DFT results

With rev-vdW-DF2, we obtain for Si3H8 adsorbed on Si-terminated CoSi2(111) precovered with 9.0 Cl per nm² (1.12 nm² cell) (remark: the surface itself rearranges; may include a further rebuilding of the surface) a length of the longest Si-H bond within the adsorbed species of 1.50 Å and a silicon–silicon bond length in the adsorbate of 2.35 Å.